Simulation summary

According to r2SCAN, a (001)-oriented orthorhombic Pt3Si surface (slab thickness = 5.5 Å) has a density of states within about 0.2 eV of the Fermi level of 0.664 states/eV per atom.